Simulation summary

With r2SCAN, we obtain for TiFePt$_{2}$ [I4/mmm] a J$_{s}$ of 0.54 T and a Fermi-level spin polarization of -19 %. With r2SCAN+U, we obtain for Sr$_{2}$LaMoO$_{6}$ [P2$_{1}$/c] a magnetic transition temperature (MFA) of 18 K, a Weiss constant θ of -16 K, a magnon bandwidth W of 11 meV, a maximum spin-wave velocity of 6.6 km/s and a slowest magnon speed of 0.58 km/s. With r2SCAN+rVV10, we obtain for NiZrTe$_{2}$ [Cmce] a minimum nickel–tellurium bond distance d$_{min}$ of 2.56 Å and a minimum nickel–zirconium bond distance d$_{min}$ of 2.67 Å. Calculations on SrY8 [Fmmm] with r2SCAN yield an electric field gradient V$_{zz}$ at Sr of 1.64 ×10²¹ V/m², a strontium electric field gradient (EFG) asymmetry parameter of 0.26, a Sr quadrupolar coupling constant C$_{Q}$ (absolute value) of 12.1 MHz and a highest nuclear quadrupole resonance frequency of strontium of 2.00 MHz. Calculations on Ba$_{2}$Sr$_{2}$La$_{2}$Cu$_{6}$O$_{13}$ [Fmm2] with r2SCAN yield an energy above the convex hull of 25 meV/atom, an E$_{coh}$ of 5.10 eV per atom and a ρ of 6.16 g/cc. With r2SCAN, we obtain for La$_{2}$Mg$_{2}$Zn$_{15}$ [R-3m] a volume-normalised absorption cross-section of a small spherical particle in water over 400–700 nm of 11 μm²/μm³ and a volume-normalised absorption cross-section of a small spherical particle in water over 700–1350 nm of 3.2 μm²/μm³. Calculations on Zr$_{3}$RhIr$_{2}$Zn$_{3}$ [P-62m] with r2SCAN yield a K$_{0}$ of 161 GPa. Calculations on Sr$_{4}$Sn$_{2}$Bi$_{5}$ [P2/m] with r2SCAN+rVV10 yield a spectral reflectance R(λ) at 450 nm of 47 %, a spectral reflectance R(λ) at 550 nm of 50 %, a spectral reflectance R(λ) at 633 nm of 51 % and a spectral reflectance R(λ) at 650 nm of 50 %.